Computed values

With LDA, we obtain for Mo$_2$As$_2$P [Cm] (remark: doubtful: it includes the strain energy of another functional's geometry) an energy relative to the Imm2 order with 30% unlike pairs of -26.25 meV/atom.